Simulation summary

formula  space group  theory  remark  hole mass (harmonic mean over directions) [m_e]
PtCl3I  C2/m  DFT-LDA  doubtful  1.506